DFT results

compound	space group	theory	E_form [eV/atom]
ZnInAlS4	I-4	r2SCAN meta-GGA	-1.0
Ga3Bi	P6_3/mmc	r2SCAN meta-GGA	0.2
Rb8O2Cl3	C2/m	r2SCAN+rVV10	-1.5
NaN2HO6	C2/c	r2SCAN meta-GGA	-0.7
Ca2Mo3O8	P63mc	r2SCAN+U	-2.4
CaCu8Sn3	P3m1	r2SCAN meta-GGA	0.0
Ti3Ga2Al3	Pmmm	r2SCAN meta-GGA	-0.5
ZrVTe4	P2/m	r2SCAN+rVV10	-0.7
HfRuB4	Cmmm	r2SCAN meta-GGA	-0.6
C6H19N4O7P	P21	r2SCAN+rVV10	-0.7
CrSn2F6	C2/c	r2SCAN+U+rVV10	-2.4
RhCu4Zn5	P4/mmm	r2SCAN meta-GGA	-0.2